Formula, Symmetry, Functional, Result
TaNiPd, Cmcm, r²SCAN, shortest Ta–Ni distance 2.55 Å; shortest Ni–Pd distance 2.69 Å
CoPd6Cu, P4/mmm, r²SCAN, shortest Co–Pd distance 2.71 Å; shortest Pd–Cu distance 2.71 Å; Pd–Pd nearest-neighbor distance 2.71 Å
AuCOCl, Cmcm, r2SCAN+rVV10, shortest C–O distance 1.13 Å; shortest Au–C distance 1.91 Å; shortest Au–Cl distance 2.27 Å
NiCu5Zn6, Immm, r²SCAN, shortest Ni–Zn distance 2.48 Å; shortest Cu–Zn distance 2.50 Å
LiCa2IO6, R-3, r²SCAN, shortest I–O distance 1.87 Å; shortest Li–O distance 2.10 Å; shortest Ca–O distance 2.34 Å
KCu4F8, C2/m, r2SCAN+U, shortest Cu–F distance 1.96 Å; shortest K–F distance 2.72 Å
Fe2Ir, C2/m, r²SCAN, Fe–Fe nearest-neighbor distance 2.50 Å; shortest Fe–Ir distance 2.56 Å
HfOsGe, P-62m, r²SCAN, shortest Os–Ge distance 2.51 Å; shortest Hf–Ge distance 2.76 Å
TmFe2Si2, I4/mmm, r²SCAN, Si–Si nearest-neighbor distance 2.35 Å; shortest Fe–Si distance 2.38 Å; shortest Tm–Si distance 2.94 Å
La2FeSi3, Fmmm, r²SCAN, shortest Fe–Si distance 2.33 Å; shortest La–Si distance 3.23 Å
MnCuZnGa, F-43m, r²SCAN, shortest Cu–Zn distance 2.60 Å; shortest Mn–Ga distance 2.60 Å; shortest Mn–Zn distance 2.60 Å
Rb2Ag2MgBr6, C2/m, r2SCAN+rVV10, shortest Ag–Br distance 2.56 Å; shortest Mg–Br distance 2.65 Å; shortest Rb–Br distance 3.43 Å
Ba3Ho2Cu2PtO10, C2/m, r2SCAN+U, shortest Cu–O distance 1.94 Å; shortest Pt–O distance 2.01 Å; shortest Ho–O distance 2.23 Å; shortest Ba–O distance 2.50 Å
RbK3Na2Cl6, C2/m, r2SCAN+rVV10, shortest Na–Cl distance 2.84 Å; shortest K–Cl distance 2.99 Å; shortest Rb–Cl distance 3.13 Å
Tl5Pb3Br12, P-62m, r2SCAN+rVV10, shortest Pb–Br distance 2.97 Å; shortest Tl–Br distance 3.19 Å
SrMgGaGe2, I-4m2, r²SCAN, shortest Ga–Ge distance 2.71 Å; shortest Mg–Ge distance 2.71 Å; shortest Sr–Ge distance 3.35 Å
C12H10Li2N4O10, P2_1/m, r2SCAN+rVV10, shortest O–H distance 0.98 Å; shortest C–H distance 1.08 Å; shortest C–O distance 1.23 Å; shortest C–N distance 1.32 Å; shortest Li–O distance 1.97 Å
TlMn2InBr8, C2/m, r2SCAN+U+rVV10, shortest Mn–Br distance 2.43 Å; shortest In–Br distance 2.65 Å; shortest Tl–Br distance 3.36 Å
Ti2CoIr9, P4/mmm, r²SCAN, shortest Co–Ir distance 2.68 Å; Ir–Ir nearest-neighbor distance 2.68 Å; shortest Ti–Ir distance 2.71 Å
Bi3AmS6, P2_1/m, r2SCAN+rVV10, shortest Bi–S distance 2.64 Å; shortest Am–S distance 2.86 Å
HfTi2Se4, C2/m, r²SCAN, shortest Ti–Se distance 2.55 Å; shortest Hf–Se distance 2.65 Å
ZnCoCm2O6, R-3, r2SCAN+U, shortest Co–O distance 1.88 Å; shortest Zn–O distance 2.05 Å; d_NN(Cm–O) 2.33 Å
TlCu5V3O13, P-1, r²SCAN, shortest V–O distance 1.66 Å; shortest Cu–O distance 1.87 Å; shortest Tl–O distance 2.77 Å
Hf5Te8, C2/m, r2SCAN+rVV10, shortest Hf–Te distance 2.82 Å